Simulation summary

- tetragonal Ti-V compound Ti5V3 [P4/mmm]: PBEsol lowest optical phonon at the zone centre (negative if imaginary) 66.96 cm⁻¹